{"formula": "ordered NbAs0.25P0.75", "sg": "Pc", "xc": "HSE", "remark": "doubtful", "calculated E_LUMO − E_HOMO [eV]": 0.289}
{"formula": "In3Ga2Al2Sb7", "sg": "Cm", "case": "neutral In vacancy (site 2 of 3), 42-atom cell", "xc": "HSE", "calculated E_LUMO − E_HOMO [eV]": 0.000}